| crystal | system | functional | remark | result |
|---|---|---|---|---|
| rubidium–strontium neutral-atom pair in isolation | pair energy minus the sum of the isolated-atom energies, lowest state found | scalar-relativistic r²SCAN | not checked against measurements | interaction energy (3.5 Å apart) 0.292 eV; interaction energy (3.75 Å apart) 0.037 eV; interaction energy (4 Å apart) -0.117 eV |
| zirconium–antimony neutral-atom pair in isolation | pair energy minus the sum of the isolated-atom energies, lowest state found | scalar-relativistic CCSD(T) | not checked against measurements; less sure, as one determinant describes the pair poorly | interaction energy (1.8 Å apart) 9.405 eV |